Relaxed structures from a DFT study of the aqueous cleavage of the Si-O bond of Si(OSiH3)F2-OSiH3 (a cluster model of SiO2) by OH⁻; 4 further explicit waters

They can include metastable forms and fragments. Learned potentials proposed many of the starting structures.

The reactants' complex (2 F, 15 H, 7 O and 3 Si atoms, charge -1, singlet), relaxed in B3LYP-D4 in a continuum of water:
27
pbc="F F F"
F 1.351 0.962 -0.796
Si 2.067 -0.068 0.191
F 3.586 0.448 0.186
O 1.548 0.091 1.691
Si 0.469 -0.313 2.883
O 2.097 -1.544 -0.411
Si 1.389 -3.031 -0.603
O -0.784 -0.811 0.01
O -0.89 -0.608 -2.789
O -0.113 3.256 0.945
O -2.027 1.932 -2.471
O -1.872 1.521 0.073
H 0.144 -1.753 2.809
H 1.155 -0.024 4.164
H -0.749 0.512 2.777
H 0.503 -3.016 -1.785
H 2.495 -3.99 -0.821
H 0.638 -3.4 0.615
H -1.386 -1.459 0.401
H -1.274 0.299 -2.802
H -0.815 -0.798 -1.827
H -0.805 2.586 0.624
H 0.677 3.053 0.426
H -2.719 1.58 0.536
H -1.426 2.667 -2.661
H -1.265 0.094 0.087
H -1.996 1.815 -1.452

The products' complex (2 F, 15 H, 7 O and 3 Si atoms, charge -1, singlet), relaxed in B3LYP-D4 in a continuum of water:
27
pbc="F F F"
F 1.283 0.492 1.2
Si 1.326 -0.276 -0.38
F 1.309 -1.052 -1.905
O 2.934 0.12 -0.548
Si 4.035 0.904 0.386
O -2.126 -0.388 -1.496
Si -2.152 -1.903 -2.156
O 0.173 0.8 -0.945
O -0.828 -0.226 2.786
O -2.849 0.579 1.065
O -1.088 2.663 0.646
O 0.9 -1.699 0.392
H 4.253 0.211 1.68
H 3.633 2.308 0.648
H 5.314 0.911 -0.366
H -1.419 -2.882 -1.314
H -3.578 -2.295 -2.237
H -1.558 -1.91 -3.517
H -0.142 1.496 -0.32
H -0.035 -0.002 2.252
H -0.757 -1.18 2.94
H -2.693 0.136 0.204
H -2.188 0.183 1.681
H -1.827 2.024 0.804
H -1.469 3.36 0.092
H 0.792 -2.442 -0.218
H -1.243 0.066 -1.373

An intermediate (2 F, 15 H, 7 O and 3 Si atoms, charge -1, singlet), relaxed in B3LYP-D4 in a continuum of water:
27
pbc="F F F"
F -1.743 0.772 -0.984
Si -0.76 -0.578 -0.483
F 0.204 -1.89 0.025
O -1.939 -1.634 -1.009
Si -3.424 -1.429 -1.686
O -0.824 -0.018 1.105
Si -1.704 1.206 1.787
O 0.438 -0.012 -1.5
O 3.019 -0.989 -1.35
O 1.443 2.394 -0.63
O 3.223 0.74 0.772
O 1.49 -0.507 2.568
H -3.982 -2.786 -1.912
H -4.343 -0.687 -0.788
H -3.348 -0.73 -2.993
H -1.296 2.538 1.283
H -1.423 1.147 3.243
H -3.158 1.013 1.575
H 0.654 -0.463 2.049
H 3.134 -1.902 -1.048
H 1.29 -0.507 -1.469
H 1.851 2.878 -1.363
H 1.026 1.6 -1.046
H 3.19 -0.428 -0.55
H 2.649 1.411 0.337
H 2.639 0.313 1.442
H 1.697 -1.452 2.627
